| Compound | Space group | Case | Method | IP [eV] |
|---|---|---|---|---|
| Cd₅S₂Se₂Te | I-4m2 | (100) surface plane, 4.3 Å thick film | DFT (PBEsol) | 5.3 |
| Ca₂Y₂CAs₂ | P-6m2 | (11-20) surface plane, 4.2 Å thick film | DFT-LDA | 3.2 |